Computed values

We ran GGA-PBE on orthorhombic LaAuS (lanthanum gold sulfide) in Pnma and found that its volume is 27.5 A^3/atom. When orthorhombic LuGaO3 is calculated with HSE06 hybrid DFT, the volume is 10.7 A^3/atom. When orthorhombic BaAu2SnSe4 (barium gold tin selenide) in I222 is calculated with r²SCAN+rVV10, the volume is 28.8 A^3/atom. When rhombohedral LiTi2O2 (lithium titanium oxide) in R-3m is calculated with r2SCAN meta-GGA, the volume is 10.8 A^3/atom. We ran r2SCAN meta-GGA on orthorhombic ordered Sc0.5In0.5N in Pmn2_1 and found that its volume is 14.9 A^3/atom. We ran r²SCAN+D4 on rhombohedral GeAs in R3m and found that its volume is 24.0 A^3/atom. We ran r2SCAN meta-GGA on YBi3O6 in R-3 and found that its volume is 17.3 A^3/atom. When Ce2GdSi6 in P6/mmm is calculated with r2SCAN meta-GGA, the volume is 19.6 A^3/atom.